InPbSb (P6_3mc) / PBEsol / density of states within about 0.2 eV of the Fermi level: 0.404 states/eV per atom
Ta2Al3 (Cmcm) / optB88-vdW / density of states within about 0.2 eV of the Fermi level: 0.563 states/eV per atom